Computed values

We ran r²SCAN on HSE06 geometries on Cr on the Si site (Cr_{Si}) in sinoite (disilicon dinitride oxide) (charge -2, spin 2, about C1 symmetry, nucleus: Cr with 1 O at 1.90 Å and 3 N at 1.97 to 2.10 Å, part of the defect and with the most spin) (remark: not checked against measurements; the sign means little, as η is near 1) and found that its quadrupole coupling eQVzz/h of ⁵³Cr is 16.6 MHz.
When Cr on the La site (Cr_{La}) in A-lanthanum oxide (charge -1, spin 2, about C1 symmetry, nucleus: Cr with 4 O at 2.00 to 2.11 Å, part of the defect and with the most spin) is calculated with r²SCAN on HSE06 geometries (remark: not checked against measurements), the quadrupole coupling eQVzz/h of ⁵³Cr is -21.9 MHz.